According to DFT (r2SCAN), an O atom (bonded to 1 In and 3 Zn; 3.56 Å from the defect) at an O vacancy (charge +2; the missing O was bonded to 1 In and 3 Zn; nearest metals Zn at 2.3 Å, Zn at 2.3 Å, Zn at 2.5 Å, In at 2.5 Å and Zn at 3.0 Å) in amorphous InZnO_x (In/Zn = 1/1) (remark: such values missed their lab check; a learned potential made the glass) has a ¹⁷O QCC (C_Q) of 2.20 MHz and an electric field gradient asymmetry parameter of 0.22.

At the one-shot HSE06 on r2SCAN+rVV10 orbitals and geometries level, a free-standing (011) slab of antipolar orthorhombic (Pbca) ZrO2 with 8 cation layers (indexed on a 10.1 × 5.3 × 5.1 Å cell, with 3 H2O taken up on each face per 74 Å² cell) (remark: not checked against measurements; sensitive to the arrangement of H; the k-mesh can miss a band edge) shows an IE (higher-E_vac face) of 7.43 eV, an IP (surface with the lower vacuum level) of 7.40 eV, an electron affinity Eea of the termination with the higher vacuum energy of 1.92 eV, an electron affinity χ at the face with the lower vacuum level of 1.89 eV and a calculated band gap (counting any surface states) of 5.51 eV.

At the r2SCAN+rVV10 level, the reaction Si-O + HF → Si-F + H-O of one molecule with one Si-O bond in amorphous phase of Hf2Si2O5N2 (at one 1.68 Å bond picked as typical, with the attacked Si bonded to 2 O and 2 N, and the leaving O to 1 Si and 2 Hf at angles of 92° and 127° to the bond) (remark: this method missed its lab check on reaction energies; a learned potential made the glass; other bonds change too; the search is unsure in glasses with a metal; the attacked bond doesn't fully break) shows a ΔGr (T = 25 °C, pi = 1 bar for every gas) of 0.21 eV, a ΔGr (T = 400 °C, pi = 1 bar for every gas) of 0.78 eV and a ΔGr (T = 900 °C, pi = 1 bar for every gas) of 1.52 eV.

At the PBEsol + Landauer transport level, Ti substituting for Sc at the Σ5 (310)[001] symmetric tilt grain boundary in L12 Al3Sc (0.95 solute atoms per nm²) (remark: the same calculation in r2SCAN missed its lab check on pure metals' clean boundaries; may not be converged) shows an impurity-induced excess boundary resistance (resistance × area) of -0.040 fΩ m², a RA of 1.72 fΩ m², an average electron reflection coefficient of 50.0 % and a ballistic Landauer conductance per unit area of 0.2905 ×10¹⁵ S/m².

According to rev-vdW-DF2, the reaction MoO2(C2H4)Br* → MoO2Br* + C2H4* on Mo(110) (remark: this method missed its lab check) has an energy barrier for the surface reaction from the adsorbed initial state of 0.49 eV.

At the RPBE on rescaled r2SCAN geometries level, a free-standing [110] nanowire (d = 1.26 nm) of tungsten silicide in I4/mmm (42 atoms per repeat, as W14Si28) (remark: functionals differ widely on its moments; its moments gain little, and may vanish with more k-points) shows a highest atom-resolved magnetic moment of 0.27 Bohr magnetons, a lowest site magnetic moment (largest moment taken as positive) of -0.01 Bohr magnetons and a net magnetic moment per 42-atom cell (sum of atomic moments) of 0.48 Bohr magnetons.

According to DD-r2SCAN, Ni on Si's site in 3C-SiC in F-43m (net spin 0 μB at charge +2 and 1 μB at charge +1) (remark: such barriers missed their lab check, and real ones can be far lower) has a classical h⁺ capture barrier (CCD curve crossing, q_initial = +1) of 0.00 eV and a Marcus-theory energy barrier to hole capture, initial charge +1 of 0.00 eV.

At the ωB97M-V/C-PCM//B3LYP-D4 level, F⁻-induced Si–Sn bond scission in the SiGeSn model cluster SiH3-SnH3 in water (3 further explicit waters, etchant at 1 mol/L, associative path) (remark: this method missed its lab check; the change with temperature is unreliable) shows a log10 of the Eyring rate constant per bond (s⁻¹) at 80 °C and 1 M etchant of 4.1.

At the r2SCAN-D4//rev-vdW-DF2 level, gaseous NbBr5 in the saturated vapor over solid Nb2Br10 (molecular crystal, space group P-1, 1 formula unit per primitive cell) (remark: the same calculation in rev-vdW-DF2 missed its lab check on differences between like compounds; melting and decomposition are ignored) shows a gas-phase mole fraction at the 1 Torr saturation temperature of 1.

According to r2SCAN+rVV10//rev-vdW-DF2, the reaction AlClI* → AlCl* + I* on Al/Ni-terminated NiAl(110) (remark: this method puts whole depositions too far uphill) has an energy change of the surface reaction, each species adsorbed on its own of -0.27 eV.

At the ωB97M-V//ωB97X-D3(BJ) level, the gas-phase dissociative electron attachment e⁻ + SiF3(OtBu) → SiF3 + OtBu⁻ (remark: not checked against measurements) shows a thermochemical threshold Eth(0 K) of 3.77 eV.

According to ωB97M-V/SMD//B3LYP-D4 with no outer waters, the complexation reaction [SiF(OH)3] + HF ⇌ [SiF2(OH)2] + H2O in aqueous medium (remark: not checked against measurements, and ωB97M-V/SMD's mean absolute error on binding constants is 8.1 log units) has a logarithm of the equilibrium constant (log_10 K) at 25 °C of 4.7 and a standard Gibbs free energy of reaction at 25 °C of -27.1 kJ mol⁻¹.

At the DFT (r2SCAN) level, annealed hcp Ru(11-20) surface with 7.5 randomly deposited C atoms per nm² (mean of 2 samples, 80 Å² surface cell) shows a mean Ru–C bond distance across the interface between added atoms and substrate of 2.08 angstrom.

At the ωB97M-V/SMD//B3LYP-D4 level, HCl-induced splitting of Ge(OH)3-OGeH3 (GeO2 model cluster) at its Ge–O bond under aqueous conditions (3 further explicit waters, etchant at 1 mol/L, its parts already together, associative path) (remark: this method missed its lab check) shows a largest free energy barrier at 25 °C measured from the reactants or any preceding minimum of 25.6 kJ mol⁻¹ and a lg(k/s⁻¹) per bond from Eyring theory at 25 °C and c(preassociated etchant) = 1 mol/L of 8.3.

At the rev-vdW-DF2 with HSE06 band edges level, an interstitial Ti atom in hafnium dioxide in P4_2/nmc (with the pure elements as reservoirs) (remark: a lower state may be missing; not checked against measurements) shows a formation energy ΔEf with the Fermi level at the center of the bandgap of 0.20 eV and a thermodynamically stable charge state at EF = E_VBM + Eg/2 of 4 e.

At the DFT (r2SCAN) level, ThCr2Si2-type ScCo2Si2 (remark: not checked against measurements) shows an open-sheet share of the Fermi surface area of 65 % and a closed hole pocket share of the Fermi surface area of 35 %.